Simulation summary

Q: What does DFT (r2SCAN) give for an O atom (bonded to 3 In and 1 Zn; 3.64 Å from the defect) at interstitial H (charge -1; as a hydroxyl; nearest metals Zn at 2.3 Å, In at 2.5 Å, Zn at 2.5 Å, Zn at 2.7 Å and In at 3.0 Å) in amorphous InZnO_x (In/Zn = 1/1) (remark: not checked against measurements; a learned potential made the glass; it may ionize in a larger cell; metals trap two of the electrons, and in HSE06 such forms are almost never as stable as charge +1; includes a lasting rearrangement of the glass; without the cell's charged background, about 0.2 eV higher per unit of positive charge; with the core hole its sign may differ)?
A: The initial-state chemical shift of the O 1s binding energy from its mean in the defect-free film is 0.25 eV and the initial-state ΔBE(O 1s) vs. the same atom without the defect is -0.22 eV.

Task: estimate the DFT (r2SCAN) result for an O atom (bonded to 1 Ga and 3 Zn; 3.79 Å from the defect) at an O vacancy (charge +2; the missing O was bonded to 4 Zn; nearest metals Zn at 1.9 Å, Zn at 2.0 Å, Zn at 2.3 Å, Zn at 2.4 Å and Ga at 2.9 Å) in amorphous GaZnO_x (Ga/Zn = 1/5) (remark: not checked against measurements; a learned potential made the glass; without the cell's charged background, about 0.2 eV higher per unit of positive charge; with the core hole its sign may differ).
Answer: initial-state chemical shift of the O 1s binding energy from its mean in the defect-free film 0.01 eV and initial-state ΔBE(O 1s) vs. the same atom without the defect -0.17 eV

Q: What does DFT (r2SCAN) give for an O atom (bonded to 2 Ga and 1 Zn; 2.45 Å from the defect) at an O vacancy holding one H (charge -1; as H on metal; the missing O was bonded to 1 In, 2 Ga and 1 Zn; nearest metals In at 1.6 Å, Ga at 2.0 Å, Ga at 2.1 Å, Zn at 2.7 Å and Ga at 3.5 Å) in amorphous In-Ga-Zn oxide (In:Ga:Zn = 2:3:1) (remark: not checked against measurements; a learned potential made the glass; it may ionize in a larger cell; metals trap two of the electrons, and in HSE06 such forms are almost never as stable as charge +1; without the cell's charged background, about 0.2 eV higher per unit of positive charge; with the core hole its sign may differ)?
A: The initial-state chemical shift of the O 1s binding energy from its mean in the defect-free film is -0.15 eV and the initial-state ΔBE(O 1s) vs. the same atom without the defect is -0.25 eV.

Q: What does DFT (r2SCAN) give for an O atom (bonded to 3 Ga; 3.72 Å from the defect) at interstitial H (charge -1; as H on metal; nearest metals Ga at 1.6 Å, Ga at 1.9 Å, Ga at 2.6 Å, Ga at 2.9 Å and Ga at 3.0 Å) in amorphous In-Ga oxide (In:Ga = 1:5) (remark: not checked against measurements; a learned potential made the glass; usually not the lowest form at this charge; without the cell's charged background, about 0.2 eV higher per unit of positive charge; with the core hole its sign may differ)?
A: The initial-state chemical shift of the O 1s binding energy from its mean in the defect-free film is -0.68 eV and the initial-state ΔBE(O 1s) vs. the same atom without the defect is -0.13 eV.